Calculations on an O atom (neighbours Zn at 1.86 Å (which has 3 O), Ga at 1.87 Å (4 O), Ga at 1.91 Å (4 O); 2.46 Å from the defect) at an O vacancy (charge 0; the missing O was bonded to 2 Ga and 2 Zn; nearest metals Ga at 1.4 Å, Zn at 1.6 Å, Zn at 2.3 Å, Ga at 2.4 Å and Zn at 3.5 Å) in amorphous InGaZnO4 (1 eV broadening, energy scale calibrated to ZnO's measured peak) with r²SCAN with half a core hole (remark: not checked against measurements; a learned potential made the glass) yield an O K-edge absorption cross section at the 1st of 3 peaks of 1.16 Mb, an O K-edge absorption cross section at the 2nd of 3 peaks of 0.77 Mb and an oxygen K-edge X-ray absorption cross section at peak 3 of 3 of 0.53 Mb. With DFT (r2SCAN), we obtain for an O atom (bonded to 3 Ga; 3.65 Å from the defect) at an O vacancy holding two H (charge 0; as two H on metals; the missing O was bonded to 2 In and 2 Ga; nearest metals Ga at 2.1 Å, In at 2.1 Å, Ga at 2.2 Å, In at 2.5 Å and Ga at 3.3 Å) in amorphous In-Ga-O with In:Ga = 3:1 (remark: such values missed their lab check; a learned potential made the glass) an oxygen-17 quadrupolar coupling C_Q of 3.28 MHz and an asymmetry parameter η of the electric field gradient tensor of 0.14. With HSE06 on r²SCAN geometries, we obtain for an O atom (bonded to 2 Ga and 1 Zn; 2.61 Å from the defect) at interstitial H (charge +1; as a hydroxyl; nearest metals Zn at 2.4 Å, Zn at 2.5 Å, Zn at 2.7 Å, Ga at 3.1 Å and Ga at 3.1 Å) in In-Ga-Zn oxide (amorphous, 1:2:1 metal atomic ratio) (remark: such values missed their lab check; a learned potential made the glass) an oxygen-17 quadrupolar coupling C_Q of 6.07 MHz. Calculations on the reaction BH3* → BH2* + H* on Mo(110) precovered with 2.9 (CH3)3CN per nm² (1.75 nm² cell) with harmonic transition-state theory on r²SCAN+rVV10//rev-vdW-DF2 (remark: the same calculation in rev-vdW-DF2 missed its lab check on clean surfaces' barriers; the barrier may be too high, as the path starts above the reactants' lowest state) yield a 200 °C forward rate constant, log10(k/s⁻¹) of 9.5, a 300 °C forward rate constant, log10(k/s⁻¹) of 10.3, a 400 °C forward rate constant, log10(k/s⁻¹) of 10.8 and a base-10 logarithm of the per-site reverse rate constant in s⁻¹ at 300 °C and unit coverages of 6.0.